{"compound": "hydroxylated (001) surface of anatase TiO2 with 4.7 terminal OH groups per nm²", "system": "Zr atom (in Cl3Zr; bonded to 3 Cl, and to 2 O of the surface) of the adsorbed product of the step O-H* + ZrCl4 → O-ZrCl3* + HCl, coverage 0.78 per nm²", "method": "r2SCAN ΔSCF on r2SCAN+rVV10 geometries", "remark": "its lab check passed, but had no case like this; the real surface's full reconstruction is left out; its calibration, in a metal, may not carry over; the product may have lower forms; less sure for a transition metal in a compound", "binding energy E_b of the zirconium 3d5/2 level with respect to the vacuum level of the surface without adsorbates (calibrated to one measured line) [eV]": 187.66}
{"compound": "hydroxylated monoclinic ZrO2(-111), with 4.5 bridging OH per nm²", "system": "surface Zr atom (bonded to 6 O and H; 1.3 Å below the adsorbate-free surface's top heavy atom) beside intact adsorbed SiH2Cl2, coverage 0.75 per nm²", "method": "PBEsol ΔSCF on r2SCAN+rVV10 geometries", "remark": "its lab check passed, but had no case like this; its calibration, in a metal, may not carry over; at best metastable, as a reacted form is lower; a bond of the surface opens; less sure for a transition metal in a compound", "binding energy E_b of the zirconium 3d5/2 level with respect to the vacuum level of the surface without adsorbates (calibrated to one measured line) [eV]": 186.00}